orthorhombic AuY₂Te [Cmcm] by r²SCAN => K0 72 GPa
double perovskite TaScCa₂O₆(111̄) surface by r²SCAN => surface energy 1.39 J m⁻²
hexagonal GaN by r2SCAN's harmonic phonons, and in part a learned potential's expansion of a structure that it relaxed and DFT didn't => zero-point renormalisation (ZPR) of the bandgap using r2SCAN phonons -240 meV, zero-point plus thermal band-gap renormalisation at 300 K (r²SCAN phonons) -305 meV, dE_g/dT near 300 K (r2SCAN phonons) -0.392 meV/K
tetragonal In₃CuP₂Te₂ [P4̄m2] by r²SCAN => lattice contribution to the thermal conductivity at 300 K, maximized over direction (Boltzmann equation, r2SCAN functional) 12.98 W/(m K), relative increase in r²SCAN κ_lat at T = 300 K on removing phonon-isotope scattering 1.47 %
Ca2Ta2O7 [Fd-3m] by HSE06 => theoretical smallest direct band-gap energy Eg,dir 3.85 eV, bandgap calculated with spin–orbit coupling (SOC) 3.80 eV, calculated density 6.48 g cm⁻³, formation energy ΔEcp relative to the most competing phases 14 meV per atom
cubic Sc₄GeTe₃ [Pm3̄m], spin-orbit: if heavy by the Boltzmann equation for a metal (on r2SCAN's electron-phonon coupling, with PBEsol's spin-orbit correction) => phonon contribution to the electrical resistivity at 300 K 33.56 μΩ·cm, lowest principal value of ρe-ph at 300 K from r2SCAN with any correction for spin-orbit interaction 33.56 μΩ·cm, ρ_max/ρ_min over directions (r2SCAN, SOC-corrected where applicable) 1.00, electron mean free path λ at 300 K (r2SCAN, with any SOC correction) 5.6 nm, τ_Drude (300 K, r2SCAN, SOC-corrected where applicable) 9.2 fs, line resistivity at 8 nm linewidth and 300 K (square cross-section, r2SCAN with any spin-orbit coupling correction) 44.7 μΩ·cm
monoclinic Ag₂Tl₂GeTe₄(101̄) surface [P2/c] by r2SCAN+rVV10 (remark: perhaps lowered by a distortion) => surface energy 0.21 J m⁻²
W2N3 [P63/mmc] by vdW-DF-cx => cell volume per atom 11.2 Å³ per atom
tetragonal Ti₂Sr₂As₂OF₂(105) surface [I4/mmm] by r²SCAN (remark: may be polar) => surface energy 1.09 J m⁻²
orthorhombic CaN₆ [Fddd] by r²SCAN => cell volume per atom 13.2 Å³ per atom
tetragonal InLa₂Ge₂ [P4/mbm] by anisotropic Eliashberg theory in r2SCAN => anisotropic Eliashberg Tc (r2SCAN) 1.1 K
monoclinic Ca₇Ge₃N₂ [C2/m], temperature: 300 by Boltzmann equation in r2SCAN (remark: without scattering by electrons; metallic, and in good metals electrons carry most of the heat; the lattice part leaves out scattering by electrons, so may be too high) => r2SCAN direction-averaged lattice thermal conductivity κL at 300 K 1.61 W/(m K), lattice thermal conductivity along the least conductive direction at 300 K (BTE, r2SCAN) 1.26 W/(m K), lattice thermal conductivity anisotropy ratio κ_max/κ_min at 300 K (BTE, r2SCAN) 1.47
rhombohedral Cd₂HgO₃ [R3̄m] by HSE06 => theoretical smallest direct band-gap energy Eg,dir 1.54 eV, calculated density 8.62 g cm⁻³, formation energy ΔEcp relative to the most competing phases 11 meV per atom
orthorhombic VGa₂O₄ [Imma] by r²SCAN => maximum local magnetic moment 2.08 Bohr magnetons, spontaneous magnetization 0.00 T, energetic preference for ferromagnetism over the lowest-lying alternative ordering -115 meV per magnetic atom
cubic SnCdLi₂ [Fm3̄m] by r²SCAN => magnetization M 0.00 Bohr magnetons per atom
orthorhombic AlHf₂Ge₃(104) surface [Amm2] by r²SCAN => surface energy 1.56 J m⁻²
monoclinic Mg₂Si₂As₃P [C2] by r2SCAN+rVV10 => K0 70 GPa
rhombohedral AlAsO₃ [R3̄] by r²SCAN => magnetization M 0.00 Bohr magnetons per atom
rhombohedral Sr₇SnB₆O₁₈ [R3̄] by r²SCAN => K0 69 GPa
orthorhombic Al₄RhSr [Pmma] by G0W0@r2SCAN => G0W0 electron lifetime at 2 eV 13.63 fs, G0W0 electron inelastic mean free path at 2 eV 6.0 nm, G0W0 electron inelastic mean free path at 5 eV 1.1 nm, G0W0 hole lifetime at 2 eV 6.1 fs, hole λ_inel (2 eV, G₀W₀) 2.0 nm
rhombohedral ZnMgTeSe [R3m], carriers: electrons by a model fitted to full electron-phonon transport (PBEsol, on bands fitted to HSE06's, with spin-orbit coupling) => peak directionally averaged thermoelectric power factor for electrons, predicted by a model fit to full matrix elements 5.3 μW/(cm K²)
Fe7Co2 [P-3m1], (0001) surface by r²SCAN => surface energy 2.83 J m⁻²
Zn3BeSe4 [P-43m] by r²SCAN => EPC constant λ at an n-type doping level of 0.05 electrons/atom (r2SCAN) 0.472, Allen-Dynes logarithmic average frequency ωln for n-type doping of 0.05 carriers per atom, calculated with r2SCAN 11.6 meV, superconducting Tc from an anisotropic r2SCAN calculation with 0.05 extra electrons/atom 1.1 K, r2SCAN superconducting transition temperature at a doping of 0.05 electrons per atom 1.0 K
Si2BP [R3m] by r²SCAN => cell volume per atom 15.8 Å³ per atom